With SevenNet-l3i5 (machine-learned potential), we obtain for Co2Ni3Pd3 [No. 47] a min. optical phonon freq. at Γ (imag. as negative) of 98.72 cm⁻¹.